First-principles data

r²SCAN+rVV10 predicts that the reaction [C8H17O3P]H* + RuO4 → [C8H17O3P]ORuO2(OH)* at a full inhibitor layer of octylphosphonic acid (bound by OctPO3H2 + OH* → PC8H18O3* + H2O; 0.7 per nm²) on methylated amorphous SiO2 (a model of SiOCH), with 2.8 Si-CH3 and 1.4 OH per nm² (1.45 nm² cell) (remark: one patch of a glass that a learned potential made; the slab may have a lower form) has a TS bond length of the reacting H–O pair of 1.22 Å, a TS bond length of the reacting C–O pair of 2.60 Å and a TS bond length of the reacting C–H pair of 1.36 Å.